formula	case	functional	remark	result
a-InZnO (In:Zn = 1:5)	Zn atom (with a share of the trapped electrons; neighbours O at 1.93, 2.05 and 2.25 Å; nearest metal Zn at 2.44 Å; 1.53 Å from the defect) at an O vacancy (charge 0; the missing O was bonded to 1 In and 3 Zn; nearest metals Zn at 1.5 Å, Zn at 2.0 Å, Zn at 2.4 Å, In at 2.5 Å and Zn at 3.1 Å)	LAK on r2SCAN geometries	such values missed their lab check; a learned potential made the glass; the sign means little, as η is near 1	⁶⁷Zn NMR quadrupolar coupling parameter C_Q 23.7 MHz; quadrupolar asymmetry parameter η_Q 0.99
amorphous Ga-Zn oxide (Ga:Zn = 1:2)	Zn atom (bonded to 5 O; to 4 O without the defect; 2.41 Å from the defect) at an O vacancy holding two H (charge +2; as one H on metal and a hydroxyl; the missing O was bonded to 4 Zn; nearest metals Zn at 1.8 Å, Zn at 1.9 Å, Zn at 2.1 Å, Zn at 2.4 Å and Zn at 3.4 Å)	HSE06 on r2SCAN geometries	such values missed their lab check; a learned potential made the glass	⁶⁷Zn NMR quadrupolar coupling parameter C_Q -15.9 MHz
a-GaZnO (Ga:Zn = 1:5)	Zn atom (bonded to 4 O; 3.22 Å from the defect) at an O vacancy holding one H (charge +1; as H on metal; the missing O was bonded to 1 Ga and 2 Zn; nearest metals Zn at 1.7 Å, Zn at 1.9 Å, Ga at 2.4 Å, Zn at 2.8 Å and Zn at 2.8 Å)	LAK on r2SCAN geometries	such values missed their lab check; a learned potential made the glass	⁶⁷Zn NMR quadrupolar coupling parameter C_Q -7.9 MHz
a-InGaZnO (In:Ga:Zn = 2:1:3)	Zn atom (bonded to 4 O; 2.44 Å from the defect) at an O vacancy holding two H (charge +2; as one H on metal and a hydroxyl; the missing O was bonded to 4 In; nearest metals In at 2.2 Å, In at 2.2 Å, In at 2.5 Å, Zn at 3.0 Å and In at 3.1 Å)	HSE06 on r2SCAN geometries	such values missed their lab check; a learned potential made the glass; includes a lasting rearrangement of the glass	⁶⁷Zn NMR quadrupolar coupling parameter C_Q -22.4 MHz
a-InZnO (In:Zn = 1:3)	Zn atom (bonded to 4 O; 3.18 Å from the defect) at interstitial H (charge +1; as a hydroxyl; nearest metals Zn at 2.3 Å, In at 2.5 Å, In at 2.5 Å, In at 2.7 Å and In at 2.8 Å)	r²SCAN	such values missed their lab check; a learned potential made the glass	⁶⁷Zn NMR quadrupolar coupling parameter C_Q 19.8 MHz; quadrupolar asymmetry parameter η_Q 0.39
a-InGaZnO (In:Ga:Zn = 1:3:6)	Zn atom (with a share of the trapped electrons; neighbours O at 1.94, 1.95 and 2.01 Å; nearest metal In at 2.56 Å; 3.58 Å from the defect) at interstitial H (charge -1; as a hydroxyl; nearest metals Zn at 2.3 Å, Zn at 2.4 Å, Ga at 2.6 Å, Zn at 2.6 Å and In at 3.0 Å)	r²SCAN	such values missed their lab check; a learned potential made the glass; metals trap two of the electrons, and in HSE06 such forms are almost never as stable as charge +1; includes a lasting rearrangement of the glass	⁶⁷Zn NMR quadrupolar coupling parameter C_Q 13.5 MHz; quadrupolar asymmetry parameter η_Q 0.39
a-InZnO (In:Zn = 1:2)	Zn atom (bonded to 3 O at 1.89 to 1.91 Å), defect-free, melt-quenched sample 4	r2SCAN with semicore states	such values missed their lab check; a learned potential made the glass	⁶⁷Zn NMR quadrupolar coupling parameter C_Q 53.4 MHz
a-GaZnO (Ga:Zn = 1:1)	Zn atom (bonded to 4 O; 2.90 Å from the defect) at an O vacancy holding two H (charge +2; as one H on metal and a hydroxyl; the missing O was bonded to 2 Ga and 1 Zn; nearest metals Ga at 1.5 Å, Zn at 2.4 Å, Ga at 2.5 Å, Zn at 3.1 Å and Zn at 3.3 Å)	r²SCAN	such values missed their lab check; a learned potential made the glass	⁶⁷Zn NMR quadrupolar coupling parameter C_Q 21.1 MHz; quadrupolar asymmetry parameter η_Q 0.37